Within PBEsol on r²SCAN+rVV10 geometries, the W/o-Hf₀.₅Zr₀.₅O₂/W stack in short circuit ((001)-oriented Pca2_1 film, (110)-oriented metal) (8 cation planes, ordered cation sublattice, film's in-plane lattice imposed on bcc W, abrupt monodomain model, P taken from the cubic fluorite reference, top-interface F excess of 1/2 per topmost cation) (remark: not checked against measurements; such voltages were far off in lab checks, mostly with the wrong sign) is found to have a V_bi at D = 0 (top electron barrier minus bottom) of -0.04 V.
the reaction Ni(CH2CHCH2)(Cp)* → Ni(CH2CCH2)(Cp)* + H* on Ni-terminated δ-Ni2Si(100) (axes b < a < c) precovered with 22.9 Ni per nm² (1.05 nm² cell) was studied in rev-vdW-DF2 (remark: the program warned about an electronic state), where its C-H bond length in the transition state (breaking bond) equals 1.60 Å, its magnitude of the TS imaginary frequency with the slab atoms held fixed equals 979 1/cm, its transition-state net Bader charge of the adsorbate equals -0.64 e and its ΔE_ZPE‡ for the forward reaction equals -0.14 eV.
Within PBEsol on HSE06 geometries, Lu on Hf's site next to Y on Hf's site in monoclinic HfO2 [P21/c] (charge -1, spin 1/2, about C1 symmetry, nucleus: Hf with 7 O at 2.05 to 2.21 Å, 2.1 Å from the atom with the most spin) (remark: this charge is never the stable one; the isotropic part lacks core polarization) is found to have a ¹⁷⁷Hf Fermi contact hyperfine interaction of -15.3 MHz and a ¹⁷⁷Hf anisotropic hyperfine parameter b (A∥ = a + 2b) of -0.42 MHz.
Within DD-RSH-CAM, Cl at an interstitial site in orthorhombic diantimony triselenide (remark: a lower state may be missing; a further charge may be stable; this method missed its lab check) is found to have a lowest stable charge state q of -1 e.
Be on Si's site next to Mg on Si's site in 4H-SiC [P63mc] (4H polytype, charge -1, spin 1/2, on the hexagonal site of Si and the hexagonal site of Si, about C1 symmetry, nucleus: C with 3 Si at 1.83 to 1.85 Å and 1 Mg at 2.12 Å, 3.38 Å from the atom with the most spin) was studied in r²SCAN on HSE06 geometries (remark: may be spin-contaminated), where its Voronoi spin population of the atom equals 0.132 electrons.
adjacent substitutional niobium (on the tungsten site) and carbon (on the sulfur site) in free-standing monolayer 2H-WS₂ was studied in rev-vdW-DF2 (remark: such values missed their lab check), where its E(0/+1) - E_VBM equals -0.23 eV, its E_CBM - E(0/+1) equals 2.10 eV, its (+1/0) charge transition level relative to the vacuum level equals -6.16 eV, its E(-1/0) - E_VBM equals 0.61 eV, its E_CBM - E(-1/0) equals 1.25 eV and its (0/-1) charge transition level relative to the vacuum level equals -5.32 eV.
An S atom (in F2S; bonded to 2 F, and to Ni of the surface) of reacted SF4 (split into F2S (on Ni) and 2 × F (on Si)) on clean (010) face of orthorhombic NiSi (Pnma, shortest axis b) (adsorption density 0.89 nm⁻²) was studied in PBEsol ΔSCF on r²SCAN+rVV10 geometries (remark: its lab check passed, but had no case like this; the thin slab distorts; the surface is metastable, as it has a lower form; other products may be lower), where its S 2p3/2 BE (vs. E_F, one-point calibration to experiment) equals 164.82 eV.
Within r²SCAN with semicore states, a Zn atom (bonded to 4 O at 1.95 to 1.99 Å) (the lower in coupling of 2 such) in amorphous oxide of Ga and Zn in the atomic ratio 1:5 (melt-quench model no. 7, without defects) (remark: such values missed their lab check; a learned potential made the glass) is found to have a zinc-67 quadrupolar coupling C_Q of 13.1 MHz.
Within r²SCAN+rVV10//rev-vdW-DF2, Al(iPr-amd)Cl adsorbed on Al-terminated NiAl(100) (iPr-amd: N,N'-diisopropylacetamidinate) (remark: the same calculation in rev-vdW-DF2 missed its lab check) is found to have a formation energy (reference states: Al(s), CH₄(g), NH₃(g), HCl(g), H₂(g)) of 2.65 eV.
N substituting for Te in cubic zinc telluride (1E20 defects/cc, defect charge -1, free-carrier scattering off) was studied in r²SCAN + T-matrix and Boltzmann transport (remark: this method missed its lab check on dopants that give free carriers; the defect's scattering is probably a little low), where its average inverse relaxation time for phonon-defect scattering at 0.5 THz (force-constant change ΔK only) equals 0.059 ns⁻¹, its average inverse relaxation time for phonon-defect scattering at 1 THz (force-constant change ΔK only) equals 2.3 ns⁻¹, its average inverse relaxation time for phonon-defect scattering at 1.5 THz (force-constant change ΔK only) equals 27 ns⁻¹ and its average inverse relaxation time for phonon-defect scattering at 2 THz (force-constant change ΔK only) equals 90 ns⁻¹.
A pair made of H at an interstitial site and an As-on-Ga antisite defect in zinc-blende gallium monoarsenide (charge 0, spin 1/2, about C3v symmetry, nucleus: As with 3 Ga at 2.45 to 2.46 Å and 1 As at 2.52 Å, with the most spin, mean of 3 alike) was studied in DD-PBE0 on HSE06 geometries (remark: this charge is never the stable one), where its quadrupole coupling constant e²qQ/h of ⁷⁵As equals 94.2 MHz and its Voronoi spin population of the atom equals 0.168 electrons.
Within r²SCAN+rVV10, the etch step NF3(g) → 2 F (each on 3 Ta) + NF (on 3 Ta) (NF3 breaking its N-F bond) on θ-TaN(0001) with Ta as the outermost layer, clean (lateral cell area of 0.89 nm²) (remark: not checked against measurements; its electronic state is in doubt; the surface is metastable, as it has a lower form) is found to have a transition state energy with respect to the separated reactants of -0.52 eV.